Crystal	Space group	Functional	Formation energy [eV per atom]
monoclinic Cs2PbSbH	P21/m	r²SCAN+rVV10	-0.4
Ta4Ru	I4/m	PET-MAD-S 1.6 (machine-learned potential)	-0.2